Compound	Space group	Method	Density [g/cm³]	Energy above competing phases [meV/atom]	Cohesive energy [eV/atom]
Ba3Pb2S7	P2_1/c, monoclinic	r2SCAN+rVV10	4.95	139	4.21